Calculated properties

[DFT (LDA)] orthorhombic Ti2Co2Cu (space group No. 71): average DOS within approximately ±0.2 eV of the Fermi level = 1.066 states/eV per atom
[MS-B86bl] tetragonal NbRu3 (space group No. 139), using the NbAl3 cell parameters: average DOS within approximately ±0.2 eV of the Fermi level = 1.254 states/eV per atom, average Fermi velocity = 3.775 10⁵ m/s